Computed values

r2SCAN+U predicts that MnPtGeO6 (space group P-31c) has a rms displacement along one axis at 298 K (Mn) of 0.050 Å, a rms displacement along one axis at 298 K (Pt) of 0.044 Å, a rms displacement along one axis at 298 K (Ge) of 0.052 Å and a rms displacement along one axis at 298 K (O) of 0.064 Å. r2SCAN+rVV10 predicts that Ba₂Cu₂Se₅Zr (space group C2/m) has a rms displacement along one axis at 298 K (Ba) of 0.110 Å, a rms displacement along one axis at 298 K (Cu) of 0.122 Å, a rms displacement along one axis at 298 K (Zr) of 0.102 Å and a rms displacement along one axis at 298 K (Se) of 0.097 Å. r²SCAN gives Ca₃IrN₃ (space group Cmcm) a rms displacement along one axis at 298 K (Ca) of 0.081 Å, a rms displacement along one axis at 298 K (Ir) of 0.066 Å and a rms displacement along one axis at 298 K (N) of 0.084 Å. r²SCAN gives MnFe7 (space group I4/mmm) a rms displacement along one axis at 298 K (Mn) of 0.078 Å and a rms displacement along one axis at 298 K (Fe) of 0.072 Å.